Formula, Symmetry, Theory, Result
trigonal MgGa₂Te₂Cl₂, #156, r2SCAN+rVV10, crystal density 4.25 g/cm^3; energy relative to the most stable decomposition products 50 meV atom⁻¹; E_coh 3.36 eV/atom
Mn2Os, Cmcm, DFT-r2SCAN, crystal density 12.35 g/cm^3; E_coh 4.93 eV/atom; D(E_F) 0.721 per eV per atom